Simulation summary

sillimanite (Al2SiO5) (Pnma), +1.5% biaxial strain in the (100) plane by DFT (PBEsol) → m<sub>e</sub>* 0.41 mₑ
Al1 Bi2 O6 Sc1 (C2/m) by DFT (PBEsol) → formation energy -2.2 eV per atom